Calculations on an O vacancy with 2 N in place of 2 O beside it near the interface of orthorhombic Hf0.5Zr0.5O2(100) on amorphous SiO2 (within orthorhombic-phase Hf0.5Zr0.5O2 at a distance of 0.3 Å from interface 1) with HSE06 (remark: one site in one model; the defect moves or rebonds away from this site) yield a total spin moment in charge state +5 of 1 μ_B and a largest Hirshfeld atomic magnetic moment, on N, in charge state +5 of 0.51 μ_B. With HSE06, we obtain for a near-interface interstitial O atom in the HfO2-on-GaN(0001) stack (0.5 Å into the GaN from interface 1, the Ga face, (0001), of GaN against HfO2, bonded to 4 Ga at charge +1, bonded to 1 Ga + 1 Hf + 1 N at charge 0) (remark: one site in one model) a total spin moment in charge state 0 of 0.00 μ_B, a length of the shortest bond formed by the O atom, with N, charge state 0 of 1.449 angstrom and an intrinsic atomic orbital charge, O atom, q = 0 of -0.49 e. With HSE06, we obtain for an O vacancy near the interface of HfO2/SiO2 on Si(001) (model 2) (0.6 Å into the amorphous SiO2 from interface 3, the second interface of SiO2 with HfO2, at a site bonded to 1 Hf + 1 Si) (remark: one site in one model) a total spin moment in charge state +1 of 1 μ_B, a min. Si-Hf distance across vacancy (charge state +1) of 3.54 angstrom and a largest Hirshfeld atomic magnetic moment, on Si, in charge state +1 of 0.54 μ_B. With HSE06, we obtain for nitrogen vacancy near the interface of (1-100)-oriented GaN with SiO2 (distance from interface 1 into GaN = 6.2 Å, 4 bonds to Ga) (remark: one site in one model) a total spin moment in charge state +1 of 0.00 μ_B and a d(Ga–Ga), shortest across the vacancy in the +1 charge state of 3.16 angstrom. Calculations on an As vacancy near the heterointerface of Al0.25Ga0.75As grown pseudomorphically on GaAs(001) (distance from interface 1 into GaAs = 0.7 Å, 4 bonds to Ga) with HSE06 (remark: one site in one model) yield a total spin moment in charge state +3 of 0.00 μ_B and a d(Ga–Ga), shortest across the vacancy in the +3 charge state of 4.86 angstrom. With HSE06, we obtain for arsenic vacancy near the interface of (110)-oriented In0.5Ga0.5As with Al2O3 (0.6 Å into the In0.5Ga0.5As from interface 1, the upper (110) face of In0.5Ga0.5As against Al2O3, at a site bonded to 1 Al + 2 Ga + 1 In) (remark: one site in one model) a total spin moment in charge state 0 of 1 μ_B, a min. Ga-In distance across vacancy (charge state 0) of 2.99 angstrom and a largest Hirshfeld atomic magnetic moment, on Ga, in charge state 0 of 0.19 μ_B. With HSE06, we obtain for nitrogen vacancy near the interface of (0001)-oriented Al0.25Ga0.75N with Al2O3 (0.9 Å into Al0.25Ga0.75N from interface 2, N-face Al0.25Ga0.75N (000-1) / Al2O3, mixed 1 Al, 3 Ga coordination) (remark: one site in one model) a total spin moment in charge state +1 of 0.00 μ_B and a d(Ga–Ga), shortest across the vacancy in the +1 charge state of 3.03 angstrom. Calculations on Ga on Hf's site near the interface of amorphous HfO2 on amorphous InGaZn4O7 (2.1 Å into the amorphous HfO2 from interface 2, at a site bonded to 8 O) with HSE06 (remark: one site in one model) yield a total spin moment in charge state -1 of 0.00 μ_B, a length of the shortest bond formed by the Ga atom, with O, charge state -1 of 1.839 angstrom and an intrinsic atomic orbital charge, Ga atom, q = -1 of 1.00 e. Calculations on H_i near the a-HfO2/1L-MoS2 interface (within amorphous HfO2, 0.5 Å off interface 2, attached to 1 O in charge state q = +1, to 1 S in charge state q = -1) with HSE06+D3(BJ) (remark: one site in one model) yield a total spin moment in charge state -1 of 0.00 μ_B, a length of the shortest bond formed by the H atom, with S, charge state -1 of 1.390 angstrom and an intrinsic atomic orbital charge, H atom, q = -1 of 0.03 e. Calculations on a near-interface Si vacancy in Si3N4/Si(111) (7.0 Å into the Si from interface 1, at a site bonded to 4 Si) with HSE06 (remark: one site in one model) yield a total spin moment in charge state +2 of 0.00 μ_B and a d(Si–Si), shortest across the vacancy in the +2 charge state of 3.74 angstrom. With HSE06, we obtain for nitrogen vacancy near the interface of (1-100)-oriented GaN with Si3N4 (a-Si3N4 side, 1.3 Å from interface 2, site with 3 Si nearest neighbors) (remark: one site in one model) a total spin moment in charge state 0 of 1 μ_B, a d(Si–Si), shortest across the vacancy in the 0 charge state of 2.58 angstrom and a largest Hirshfeld atomic magnetic moment, on Si, in charge state 0 of 0.30 μ_B. With HSE06, we obtain for W on Ga's site with added H near the interface of amorphous Al2O3 on β-Ga2O3(-201) (at a depth of 2.3 Å inside the β-Ga2O3, measured from interface 1) (remark: one site in one model; the passivant doesn't stay bonded at the defect; its depth differs with its charge) a total spin moment in charge state +4 of 0.00 μ_B. With HSE06, we obtain for a complex of hydrogen with germanium-site phosphorus close to where GeO2 meets (001)-oriented Ge (3.6 Å on the germanium side of interface no. 1) (remark: one site in one model) a total spin moment in charge state +2 of 0.00 μ_B. With HSE06, we obtain for a vacant O site near the interface of orthorhombic-phase HfO2(100) on amorphous Al2O3 (a-Al2O3 side, 4.2 Å from interface 1, site with 3 Al nearest neighbors) (remark: one site in one model) a total spin moment in charge state 0 of 0.00 μ_B and a d(Al–Al), shortest across the vacancy in the 0 charge state of 2.69 angstrom. Calculations on a missing oxygen atom with 2 added hydrogen atoms near the Ge(001)/HfO2 interface (0.4 Å deep in a-HfO2 from interface 1 (top (001) surface of Ge)) with HSE06 (remark: one site in one model) yield a total spin moment in charge state 0 of 0.00 μ_B. With HSE06, we obtain for a vacant Ge site near the interface between a SiO2 layer and the underlying Si0.5Ge0.5(001) held at the in-plane lattice constant of Si (9.0 Å deep in Si0.5Ge0.5 from interface 2, site coordinated by 2 Ge and 2 Si) (remark: one site in one model) a total spin moment in charge state -4 of 0.00 μ_B and a min. Si-Ge distance across vacancy (charge state -4) of 2.60 angstrom.